First-principles data

Calculations on K2LiPuCl6 in P2_1/c, No. 14 with r²SCAN+rVV10 yield a sizes of spin moments (with spin-orbit coupling, Pu) of 4.53 μB and a net spin moment (with spin-orbit coupling) of 4.85 μB per formula unit.